When atomic O on O-precovered Rh(111) (6.0 O/nm²) (lateral cell area: 1.01 nm²) is calculated with rev-vdW-DF2 (remark: this method missed its lab check on clean surfaces), the energy of formation from H2O(g) and H2(g) is 0.76 eV and the change in adsorption energy relative to the clean surface (positive = weaker binding) is 0.55 eV.

We ran r2SCAN+rVV10//rev-vdW-DF2 on the CH adsorbate on a Ni/Si-terminated NiSi(010) slab (bulk axes b < a < c) (remark: the same calculation in rev-vdW-DF2 missed its lab check) and found that its energy of formation from CH4(g) and H2(g) is 0.85 eV.

When adsorbed CCHC(O)CHCCHC on Ru(0001) is calculated with rev-vdW-DF2 (remark: this method missed its lab check), the formation energy referenced to gas-phase CH4, H2O and H2 is 6.51 eV.

We ran RPBE//rev-vdW-DF2 on Ti(HN(CH3)2)(N(CH3)2)(NH2)Cp adsorbed on N/Ti-terminated TiN(100) (remark: the same calculation in rev-vdW-DF2 missed its lab check) and found that its formation energy (reference phases: Ti(s), CH4(g), NH3(g), H2(g)) is 10.31 eV.

We ran RPBE//rev-vdW-DF2 on atomic H adsorbed on Al-terminated θ-CuAl2(001) precovered with 4.1 C2H5 per nm² (1.46 nm² cell) (remark: the same calculation in rev-vdW-DF2 missed its lab check on clean surfaces; the surface itself rearranges) and found that its H2(g)-referenced formation energy is 0.00 eV and its change in adsorption energy relative to the clean surface (positive = weaker binding) is 0.03 eV.

We ran DD-PBE0 on F occupying the oxygen site in amorphous 2:1:2 In-Ga-Zn oxide (for EF at the conduction band minimum and ½F2 and ½O2 reservoirs, at the oxygen site formerly bound to zinc at 2.03 and 2.08 Å and indium at 2.11 and 2.25 Å) (remark: a learned potential made the glass; not checked against measurements; one site in one model) and found that its formation energy in charge state -1 is -0.22 eV.

When adsorbed CCHCHCHCC on Mo(111) is calculated with r2SCAN+rVV10//rev-vdW-DF2 (remark: the same calculation in rev-vdW-DF2 missed its lab check), the energy of formation from CH4(g) and H2(g) is 5.40 eV.

We ran RPBE//rev-vdW-DF2 on adsorbed CH3N(CH)CHCHN(CH2)CH2 on the Ni-terminated (100) surface of δ-Ni2Si (axis convention b < a < c) (remark: the same calculation in rev-vdW-DF2 missed its lab check) and found that its formation energy referenced to gas-phase CH4, NH3 and H2 is 9.59 eV.

When CH3CH(CH3)O adsorbate on the silicon-terminated (111) face of TiSi2 in the C54 structure is calculated with rev-vdW-DF2 (remark: this method missed its lab check), the formation energy referenced to gas-phase CH4, H2O and H2 is 0.98 eV.

When c-C(CHCH2)CHCHCHCH/Ir(111) is calculated with rev-vdW-DF2 (remark: this method missed its lab check), the energy of formation from CH4(g) and H2(g) is 4.99 eV.

When N occupying the oxygen site in amorphous 2:3:1 In-Ga-Zn oxide (host O site with Ga/Zn/Zn/In neighbours originally at 1.91/1.95/1.98/2.20 Å, EF at CB minimum, w.r.t. ½N2 and ½O2) is calculated with HISS (remark: a learned potential made the glass; not checked against measurements, and a related check on crystals missed; one site in one model), the formation energy in charge state -1 is 2.96 eV.

We ran hybrid DFT (HSE06) on O interstitial in an amorphous In-Zn mixed oxide (In:Zn = 2:1 by moles of metal) (at a site where it rests at charge 0 as a peroxide ion, with O bonded to In at 2.21 Å, In at 2.27 Å, In at 2.27 Å, and O bonded to In at 2.09 Å, In at 2.36 Å, In at 2.64 Å, Fermi level at the conduction band minimum, against ½O2) (remark: a learned potential made the glass; not checked against measurements, and a related check on crystals missed; a single hole may be bound too weakly; one site in one model) and found that its formation energy in charge state -1 is 0.62 eV.

When adsorbed CHCHCCHCHC on Co(0001) is calculated with rev-vdW-DF2 (remark: this method missed its lab check), the energy of formation from CH4(g) and H2(g) is 6.39 eV.

When Ti(N(CH3)2) adsorbed on Si/Ti-terminated Ti5Si3(0001) is calculated with RPBE//rev-vdW-DF2 (remark: the same calculation in rev-vdW-DF2 missed its lab check; the program warned about an electronic state), the formation energy (reference phases: Ti(s), CH4(g), NH3(g), H2(g)) is 1.48 eV.

When CH2C(CH)CH2 adsorbed on the nitrogen-terminated (10-11) face of epsilon-phase TaN is calculated with optB88-vdW//rev-vdW-DF2 (remark: the same calculation in rev-vdW-DF2 missed its lab check), the energy of formation from CH4(g) and H2(g) is 2.47 eV.

We ran DD-PBE0 on substitutional F at the O site in amorphous InGaZnO4 quenched at 270 K/ps (O site, original bond lengths Ga–O 1.84 Å, Zn–O 2.05 and 2.18 Å, In–O 2.14 Å, EF at the CBM, referenced to ½F2 and ½O2) (remark: a learned potential made the glass; not checked against measurements; one site in one model) and found that its formation energy in charge state +1 is 0.03 eV and its formation energy in charge state -1 is 0.83 eV.

When Zr(N(CH3)2)2Cp adsorbed on Si-terminated ZrSi2(021) (axes c < a < b) is calculated with r2SCAN+rVV10//rev-vdW-DF2 (remark: the same calculation in rev-vdW-DF2 missed its lab check), the formation energy (reference phases: Zr(s), CH4(g), NH3(g), H2(g)) is 6.17 eV.

When Na_i point defect near the SiO2-on-Si3N4 interface (2.9 Å into the amorphous SiO2 from interface 2, bonded to 6 O at charge +1, Fermi level at the VBM of amorphous Si3N4, against bcc Na) is calculated with hybrid DFT (HSE06) (remark: one site in one model; a hybrid's energy for a metal is a doubtful reference; not checked against measurements), the defect formation energy in charge state +1 is -3.51 eV.

When ring fragment cyclo[CH2CH2CHCHCH] adsorbed on the Si-terminated CoSi2(111) facet is calculated with r2SCAN+rVV10//rev-vdW-DF2 (remark: the same calculation in rev-vdW-DF2 missed its lab check), the energy of formation from CH4(g) and H2(g) is 4.80 eV.

We ran HSE06 (relaxed in HSE06) on F on O's site in amorphous In-Ga-Zn oxide (In:Ga:Zn = 10:1:1) (at an O site originally bonded to In at 2.08 Å, Zn at 2.09 Å, In at 2.11 Å, In at 2.52 Å, Fermi level at the conduction band minimum, against ½F2 and ½O2) (remark: a learned potential made the glass; not checked against measurements; one site in one model; may include the glass's own relaxation; the ion has left its site, so it's more like an interstitial near a neutral vacancy) and found that its formation energy in charge state -1 is 0.40 eV.

When Al(CH3)2BrCl on Al-terminated Al3Ti(110) is calculated with rev-vdW-DF2 (remark: this method missed its lab check), the formation energy referenced to solid Al and gas-phase HBr, CH4, HCl and H2 is -2.49 eV.

When adsorbed SiICH3 on Cu(111) is calculated with RPBE//rev-vdW-DF2 (remark: the same calculation in rev-vdW-DF2 missed its lab check; some starts fell apart, so it may be short-lived), the ΔE_form (ref. CH4(g), SiH4(g), HI(g), H2(g)) is 1.64 eV.

When missing O atom near the interface of amorphous HfO2 with amorphous InGa3Zn2O8 (d = 2.5 Å from interface 1 into a-InGa3Zn2O8, first shell 2 Ga / 1 In, EF = EV (a-InGa3Zn2O8), μ ref. O2 molecule) is calculated with HISS (remark: one site in one model; includes a wider rearrangement of the stack; a lower structure may be missing; not checked against measurements), the defect formation energy in charge state +2 is -3.35 eV.

We ran HISS on near-interfacial H_i defect in an a-HfO2/a-Al2O3 stack (1.4 Å inside a-Al2O3 from interface 2, coordinated by 1 O (q = +1) or 2 Hf (q = -1), EF = EV of a-HfO2, H2 molecule reference) (remark: one site in one model; not checked against measurements) and found that its defect formation energy in charge state +1 is -3.34 eV.